Calculated properties

formula  system  method  remark  result
polar orthorhombic (Pca21) HfO2 with Ca on 6.25% of the cation sites and Ta on 12.5% of the cation sites  zero external stress, one Hf26Ta4Ca2O64 SQS supercell, one domain, index 1 for the long axis and 3 for the polar axis, pointing along P relative to fluorite  r²SCAN  not checked against measurements; the atoms moved further after the cell was relaxed, which leaves some stress  piezoelectric constant e33 -1.53 C/m²; piezoelectric constant e31 -2.18 C/m²; piezoelectric constant e32 -1.55 C/m²; piezoelectric constant e15 -0.24 C/m²; piezoelectric constant e24 0.77 C/m²
wurtzite-type ZnS with magnesium substituted on 33.3% of the cation sites  zero stress, single Zn32Mg16S48 SQS, monodomain state  r2SCAN+rVV10  not checked against measurements  piezoelectric constant e33 0.37 C/m²; piezoelectric constant e31 -0.21 C/m²; piezoelectric constant e15 -0.17 C/m²; piezoelectric constant e31,f of a clamped film -0.35 C/m²
polar orthorhombic (Pca2_1) Hf0.5Zr0.5O2, Gd on 6.25% of cation sites, Ti on 3.12% of cation sites, compensating O vacancies on 1.56% of O sites  zero external stress, one Zr15Hf14Gd2TiO63 SQS supercell, one domain, index 1 for the long axis and 3 for the polar axis, pointing along P relative to fluorite  r²SCAN  not checked against measurements; functionals disagree widely  piezoelectric constant e33 -1.29 C/m²
polar orthorhombic (Pca21) ZrO2 with La on 6.25% of the cation sites and Cl on 3.12% of the anion sites  zero external stress, one Zr30La2O62Cl2 SQS supercell, one domain, index 1 for the long axis and 3 for the polar axis, pointing along P relative to fluorite  HSE06  not checked against measurements  piezoelectric constant e33 -1.74 C/m²; piezoelectric constant e31 -2.24 C/m²; piezoelectric constant e32 -1.86 C/m²; piezoelectric constant e15 -0.36 C/m²; piezoelectric constant e24 0.56 C/m²